DFT results

r²SCAN+rVV10 gives Zn4Ge3Se10 in #122 a formation energy of -0.54 eV/atom.
r2SCAN gives CdGaF5 in #15 a formation energy of -2.71 eV/atom.
r²SCAN+rVV10 gives CuCdBe2AlTe5 in #1 a formation energy of -0.42 eV/atom.
r2SCAN gives Pt3Cu2ZnH2 in P-3m1 a formation energy of -0.05 eV/atom.
rev-vdW-DF2 gives SrPb2BiAuS5 in Cm a formation energy of -0.77 eV/atom.
r²SCAN+rVV10 gives (NO2)B2F7 in #5 a formation energy of -2.25 eV/atom.
r²SCANh predicts that NaTaWO6 in #143 has a formation energy of -2.58 eV/atom.
r²SCAN+rVV10 predicts that IrZn2 in I4/mmm has a formation energy of -0.22 eV/atom.
r2SCAN predicts that Hf2TiIr3BiSb2 in #119 has a formation energy of -0.88 eV/atom.
r2SCAN predicts that Ca5Ga2Sb6 in Pbam has a formation energy of -0.92 eV/atom.
r²SCAN+rVV10 gives ThB2C in #51 a formation energy of -0.59 eV/atom.
r2SCAN gives LiAu2Ge in Fm-3m a formation energy of -0.26 eV/atom.
vdW-DF3-opt2 predicts that BeRe2O8 in #164 has a formation energy of -1.85 eV/atom.
r2SCAN predicts that ZrV2O7 in #15 has a formation energy of -2.87 eV/atom.
r²SCAN+rVV10 predicts that ZnCoS2 in P-4m2 has a formation energy of -0.72 eV/atom.
r2SCAN predicts that Be2ZnPo3 in #43 has a formation energy of -0.18 eV/atom.